DFT results

r2SCAN+rVV10 run on Pca2₁ Hf0.5Zr0.5O2 with Ga on 9.38% and V on 9.38% of the cation sites, stress-free, one quasi-random Hf13Zr13Ga3V3O64 cell finished: volume per cation = 33.21 Å3, mean polar shift of the anions from ideal fluorite positions = 0.190 Å
r²SCAN run on polar orthorhombic (Pca21) ZrO2 with Lu on 12.5% of the cation sites and Nb on 12.5% of the cation sites, stress-free, one quasi-random Zr24Lu4Nb4O64 cell, lowest unconstrained path found for polarization reversal in 32 formula units (remark: not checked against measurements) finished: switching barrier Eb = 20.4 meV per formula unit
HSE06 on r2SCAN geometries run on interstitial Mo in amorphous AlN, charge +2, Fermi level at mid-gap, mean over cells' lowest sites (remark: not checked against measurements; a learned potential made the glass) finished: insertion energy relative to an isolated Mo atom = -2.21 eV
RPBE ΔSCF on r2SCAN+rVV10 geometries run on pristine C54 TiSi2(001), Si atom (bonded to 3 H and N, and to Si and Ti of the surface) of intact adsorbed trisilylamine, coverage 0.64 per nm² (remark: its lab check passed, but had no case like this; the thin slab distorts; the surface is metastable, as it has a lower form; at best metastable, as a reacted form is lower; a bond of the surface opens) finished: binding energy of the Si 2p3/2 photoemission line (zero at the Fermi level, calibrated using one measured line) = 100.58 eV, XPS chemical shift of Si 2p3/2 from the substrate component = 1.50 eV